{"formula": "Ti6Nb2V", "sg": "C2/m", "xc": "r2SCAN", "ΔE_f [eV atom⁻¹]": 0.0}
{"formula": "Ag5Se2F2", "sg": "C2/m", "xc": "r2SCAN", "real dielectric function ε_1(633 nm)": 5.6, "Im(ε) at 633 nm": 2.5}
{"formula": "LaCuAsO", "sg": "P4/nmm", "xc": "r2SCAN", "unscreened Drude plasma frequency ħω_p [eV]": 3.32, "minimum Drude plasma frequency over polarization directions [eV]": 0.84, "lowest plasmon excitation energy [eV]": 1.47, "above-plasmon transparency window width [eV]": 0.56, "solar absorptivity of the opaque material [%]": 62, "T_vis of a 10 nm film [%]": 60}
{"formula": "CaPtP", "sg": "I41md", "xc": "r2SCAN", "average QTAIM atomic volume of Ca [Å3]": 12.9, "average QTAIM atomic volume of Pt [Å3]": 25.2, "average QTAIM atomic volume of P [Å3]": 20.8}
{"formula": "Cs2Au2SnS4", "sg": "Fddd", "xc": "r²SCAN+rVV10", "average QTAIM atomic volume of Cs [Å3]": 36.8, "average QTAIM atomic volume of Au [Å3]": 28.2, "average QTAIM atomic volume of Sn [Å3]": 17.4, "average QTAIM atomic volume of S [Å3]": 29.7}
{"formula": "Sr2SnO4", "sg": "P42/ncm", "xc": "r²SCAN+SOC", "hole-band spin splitting [meV]": 0.00, "valence-band spin-splitting coefficient α [eV Å]": 0.00, "energy separation of the spin-split conduction bands [meV]": 0.00, "linear spin-splitting coefficient of the conduction band [eV Å]": 0.00}
{"formula": "LaNi2Cu4", "sg": "I4/mmm", "xc": "r2SCAN", "perceptual lightness L*": 78, "CIE 1976 a* coordinate": 0.00, "CIELAB b*": 3, "chroma C*": 3}
{"formula": "Sc2CoPd", "sg": "P4/mmm", "xc": "r2SCAN", "shortest Sc–Co bond length [Å]": 2.74, "shortest Sc–Pd bond length [Å]": 2.84}
{"formula": "K2Ag2ThS4", "sg": "C2/m", "xc": "r²SCAN+rVV10 shifted to the HSE06 gap", "refractive index at 589 nm normal to the ab plane": 2.34, "RI at 589 nm (along b)": 2.48, "a-axis refractive index at 589 nm": 2.52}
{"formula": "Ag2WSe4", "sg": "I-42m", "xc": "r²SCAN+rVV10 shifted to the HSE06 gap", "theoretical E_onset − E_g [eV]": 0.43, "direct absorption edge (α = 10 μm⁻¹) [eV]": 2.19, "optical absorption coefficient for vertical transitions at a wavelength of 589 nm [per μm]": 0.39, "ideal solar cell efficiency η (thickness L = 0.5 μm, direct absorption) [%]": 15.6}
{"formula": "Au5In4Ga", "sg": "P1", "xc": "r2SCAN", "volume [A^3/atom]": 21}
{"formula": "Sc2MgHfP4", "sg": "P2/m", "xc": "r2SCAN", "interband contribution to ε_2 at 0.5 eV": 19, "interband contribution to ε_2 at 0.75 eV": 6.4, "interband contribution to ε_2 at 1 eV": 2.9, "interband contribution to ε_2 at 1.25 eV": 10, "interband contribution to ε_2 at 1.5 eV": 15, "interband contribution to ε_2 at 2 eV": 14}
{"formula": "Ba3PtAs4", "sg": "Immm", "xc": "r²SCAN+rVV10", "plasma frequency ω_p [eV]": 0.95, "Fermi-surface rms average of v_F [×10⁵ m/s]": 2.21, "ρλ [×10⁻¹⁶ Ω m²]": 133, "minimum plasma frequency [eV]": 0.36, "largest principal value of ω_p [eV]": 1.38, "resistivity–mean free path product along the best axis [×10⁻¹⁶ Ω m²]": 67.2}
{"formula": "CuNi6S8", "sg": "R-3", "xc": "HSE06", "theoretical band gap [eV]": 0.0}
{"formula": "ScMnSi", "sg": "P4/nmm", "xc": "r2SCAN", "unscreened Drude plasma frequency ħω_p [eV]": 1.78, "minimum Drude plasma frequency over polarization directions [eV]": 1.66, "lowest plasmon excitation energy [eV]": 16.63, "solar absorptivity of the opaque material [%]": 49, "T_vis of a 10 nm film [%]": 27, "spectral width of the indefinite-permittivity range [eV]": 0.00}
{"formula": "ScWC2", "sg": "P63/mmc", "xc": "r2SCAN", "Fermi-level DOS projected onto Sc 3d orbitals (per eV per Sc atom)": 0.23, "Fermi-level DOS projected onto W 5d orbitals (per eV per W atom)": 1.28, "Fermi-level DOS projected onto C 2p orbitals (per eV per C atom)": 0.65}
{"formula": "Cs3K2AgSb2", "sg": "R-3m", "xc": "r²SCAN+rVV10", "electron effective mass m_n* (density of states) [m_0]": 0.22, "N_c at 300 K [per cm³]": 2.7e+18, "E_CB2 − E_CB1 [eV]": 0.46, "effective mass of holes [m_0]": 1.6, "m_dh* [m_0]": 5.8, "N_v at 300 K [per cm³]": 3.5e+20}
{"formula": "K4ZnO3", "sg": "P-1", "xc": "r2SCAN", "electron effective mass m_n* (density of states) [m_0]": 0.44, "N_c at 300 K [per cm³]": 7.4e+18, "E_CB2 − E_CB1 [eV]": 1.30, "effective mass of holes [m_0]": 16, "m_dh* [m_0]": 15, "N_v at 300 K [per cm³]": 1.4e+21}
{"formula": "C12H9ClN4O6", "sg": "P21", "xc": "r²SCAN+rVV10", "energy spacing of the two uppermost valence bands [eV]": 0.00}
{"formula": "BaAu11In", "sg": "C2/m", "xc": "r2SCAN", "plasma frequency ω_p [eV]": 4.66, "Fermi-surface rms average of v_F [×10⁵ m/s]": 7.75, "ρλ [×10⁻¹⁶ Ω m²]": 18.6, "minimum plasma frequency [eV]": 3.91, "largest principal value of ω_p [eV]": 5.27, "resistivity–mean free path product along the best axis [×10⁻¹⁶ Ω m²]": 15.0}
{"formula": "Cs4MnAs2Cl12", "sg": "R-3m", "xc": "r²SCAN+U+rVV10", "electron effective mass m_n* (density of states) [m_0]": 1.4, "N_c at 300 K [per cm³]": 4.4e+19, "gap to the next-higher conduction band in the same spin channel [eV]": 0.12, "effective mass of holes [m_0]": 2.0, "m_dh* [m_0]": 3.7, "N_v at 300 K [per cm³]": 1.8e+20}
{"formula": "YCu9Sn2", "sg": "P4/mbm", "xc": "r2SCAN", "450 nm reflectance [%]": 62, "550 nm reflectance [%]": 63, "633 nm reflectance [%]": 65, "650 nm reflectance [%]": 65}
{"formula": "YNbRh2Sb2", "sg": "Pmn21", "xc": "r²SCAN+SOC", "hole-band spin splitting [meV]": 0.00, "valence-band spin-splitting coefficient α [eV Å]": 0.14, "energy separation of the spin-split conduction bands [meV]": 51, "linear spin-splitting coefficient of the conduction band [eV Å]": 0.63}
{"formula": "Cs2RbK3I6", "sg": "C2/m", "xc": "r²SCAN+rVV10", "shortest K–I bond length [Å]": 3.50, "shortest Rb–I bond length [Å]": 3.69, "shortest Cs–I bond length [Å]": 3.77}